Formula	Symmetry	Case	measured	Theory	Remark	Mean electron effective mass [m_e]
rhombohedral KLaS2 (potassium lanthanum sulfide)	R-3m, rhombohedral	-	-	TASK	-	0.78
monoclinic ordered ZnSe0.5Te0.5	Cm, monoclinic	-	-	DFT (LDA)	-	0.07
hexagonal PF3	P63, hexagonal	at 3 GPa	-	MVS	doubtful	1.84
tetragonal CaSb2O4	I4/mmm, tetragonal	-	-	hybrid DFT (HSE06)	-	0.30
tetragonal ordered Ba0.5Sr0.5Cl2	P4/mmm, tetragonal	-	-	mBJ	doubtful	0.97
triclinic C12H12Cl4N2Pt	P-1, triclinic	-	-	rev-vdW-DF2	-	0.92
RbBeSb	P63/mmc	-	-	DFT (r2SCAN)	-	0.38
orthorhombic Cs3KRb2O6 (cesium potassium rubidium oxide)	Imm2, orthorhombic	+1.2% biaxial strain in the (001) plane	-	DFT (PBEsol)	-	0.60
triclinic Cs2SnPbSe6 (cesium tin lead selenide)	P1, triclinic	-2% biaxial strain in the (001) plane	-	DFT (PBEsol)	-	0.53
triclinic Mg2Zn3Te2O3	P1, triclinic	-	-	hybrid DFT (HSE06)	-	0.18
orthorhombic SrSnO3 (strontium tin oxide)	Imma, orthorhombic	+2% biaxial strain in the (100) plane	-	DFT (r2SCAN)	-	0.32
monoclinic Cd4AtI7	Cm, monoclinic	-	-	hybrid DFT (HSE06)	doubtful	0.43
triclinic C6Al2Cl10N2S4	P-1, triclinic	at 6 GPa	-	r²SCAN+D3(BJ)	doubtful: the cell isn't fully relaxed	1.46
orthorhombic C3H20N4O10	Fmm2, orthorhombic	-	-	rVV10	-	0.62
rhombohedral LaScO3 (lanthanum scandium oxide)	R-3c, rhombohedral	on the lattice of LaAlO3	-	DFT (r2SCAN)	-	0.89
HgZn4S5	I-4	-	-	DFT (PBEsol)	-	0.14
orthorhombic Mg2ZnAs2 (magnesium zinc arsenide)	Ibam, orthorhombic	-	-	DFT (r2SCAN)	doubtful: the gap is so narrow that the bands may be inverted	0.17
triclinic C9H4Cl3IO	P-1, triclinic	at 1.5 GPa	-	rVV10	doubtful	2.22
keatite (SiO2)	P43212	-	SiO2 (amorphous): electron mass 0.5 m_e (film, tunnelling effective mass, thermally grown thin oxide, Fowler-Nordheim tunnelling)	SOGGA11	-	0.57
rhombohedral PbZn3Se4 (lead zinc selenide)	R3m, rhombohedral	-	-	DFT (PBEsol)	-	0.56
tetragonal LiBa4TaNb2O12	I4/mmm, tetragonal	-	-	DFT (r2SCAN)	-	0.94
anorpiment (As2S3)	P-1, triclinic	-	-	DFT (r2SCAN)	-	0.83
orthorhombic RbGeCl3	Amm2, orthorhombic	-	-	DFT (PBEsol)	-	0.15
monoclinic C8H10N2	P21/c, monoclinic	at 8 GPa	-	HISS	doubtful	1.13
CClN	I4mm	at 1.5 GPa	-	r²SCAN+D3(BJ)	-	1.14
orthorhombic C2H3As	Cmc21, orthorhombic	-	-	vdW-DF-cx	-	1.31
monoclinic Ca5P8 (calcium phosphide)	C2/m, monoclinic	-	-	hybrid DFT (HSE06)	-	0.47
ZnAlGaSe2Te2	C2	-	-	TASK	-	0.40
tetragonal CdSiN2	I-42d, tetragonal	+1.2% biaxial strain in the (001) plane	-	DFT (r2SCAN)	-	0.32
Zn3STe2	P3m1	-0.5% uniaxial strain along [1-100]	-	PBEsol+D3	-	0.12
C3H3BrN2O3	P21/m	-	-	DFT (LDA)	-	3.96
orthorhombic CH3Cl3Sn	Pnma, orthorhombic	-	-	rVV10	-	0.67